Calculations on an O atom (bonded to 3 Ga; 2.63 Å from the defect) at an O vacancy with one H 3.0 Å away (charge -1; as H on metal; the missing O was bonded to 3 Ga; the metals nearest to the vacant site are Ga at 1.0 Å, Ga at 1.8 Å, Ga at 2.5 Å, Ga at 3.0 Å and Ga at 3.2 Å) in amorphous form of Ga<sub>2</sub>O<sub>3</sub> with HSE06 on r²SCAN geometries (remark: such values missed their lab check; a learned potential made the glass; metals trap two of the electrons; includes a lasting rearrangement of the glass) yield an electric quadrupole coupling constant C_Q of the O-17 nucleus of 5.94 MHz.